Calculated properties

[anisotropic Eliashberg theory in PBEsol] Sc4Tc3Ni (Im-3m): anisotropic Eliashberg Tc = 10.1 K
[anisotropic Eliashberg theory in PBEsol] TiNb2 (P-3m1): anisotropic Eliashberg Tc = 15.3 K; vs expt.: TiNb2 (Im-3m): superconducting temperature = 9.3 K